Simulation summary

r²SCAN+U gives Rb2MnU3O11 (R-3c) an other spins edge below the valence band top of 0.43 eV and an other spins edge above the conduction band bottom of 0.04 eV. r²SCAN+U+rVV10 predicts that Tl2V3Br8 (C2/m) has an other spins edge below the valence band top of 0.18 eV and an other spins edge above the conduction band bottom of 0.08 eV. r²SCAN+U+rVV10 predicts that C$_6$H$_{12}$CaMnO$_{12}$ (C2/c) has an other spins edge below the valence band top of 1.69 eV and an other spins edge above the conduction band bottom of 0.03 eV. DFT-r2SCAN predicts that I1 Ni1 O6 Sr1 (C2) has an other spins edge below the valence band top of 0.64 eV and an other spins edge above the conduction band bottom of 1.02 eV. DFT-r2SCAN predicts that Ir1 K2 Na1 O4 (I-4) has an other spins edge below the valence band top of 0.90 eV and an other spins edge above the conduction band bottom of 0.46 eV. r²SCAN+U predicts that Tutton salt Rb$_2$Mn(SO$_4$)$_2$·6H$_2$O has an other spins edge below the valence band top of 1.48 eV and an other spins edge above the conduction band bottom of 0.13 eV. r²SCAN+rVV10 gives Pu1 Rb1 S4 Si1 (P-1) an other spins edge below the valence band top of 1.08 eV and an other spins edge above the conduction band bottom of 1.60 eV. DFT-r2SCAN gives Am1 O2 Rb1 (R-3m) an other spins edge below the valence band top of 3.18 eV and an other spins edge above the conduction band bottom of 1.15 eV. r²SCAN+U gives Cr1 Ni1 O4 (C2/m) an other spins edge below the valence band top of 0.23 eV and an other spins edge above the conduction band bottom of 0.02 eV. r²SCAN+U gives Fe5 O12 Si3 (Cc) an other spins edge below the valence band top of 0.05 eV and an other spins edge above the conduction band bottom of 0.05 eV. r²SCAN+U gives Al1 Cr1 O6 V2 (R3) an other spins edge below the valence band top of 1.24 eV and an other spins edge above the conduction band bottom of 1.20 eV. r²SCAN+rVV10 predicts that triclinic C10H18Cl3EuN2O5 (P-1) has an other spins edge below the valence band top of 0.01 eV and an other spins edge above the conduction band bottom of 2.95 eV. r²SCAN+U gives F6 Sn1 Sr1 V1 (P-31c) an other spins edge below the valence band top of 2.33 eV and an other spins edge above the conduction band bottom of 0.03 eV. DFT-r2SCAN gives Eu1 K1 O2 (P6$_3$/mmc) an other spins edge below the valence band top of 1.43 eV and an other spins edge above the conduction band bottom of 3.18 eV. r²SCAN+U predicts that Cu1 O14 P4 Sc2 (P2$_1$/c) has an other spins edge below the valence band top of 0.10 eV and an other spins edge above the conduction band bottom of 2.96 eV. r²SCAN+U predicts that Br1 Ce2 I1 O2 (P4mm) has an other spins edge below the valence band top of 1.91 eV and an other spins edge above the conduction band bottom of 0.56 eV.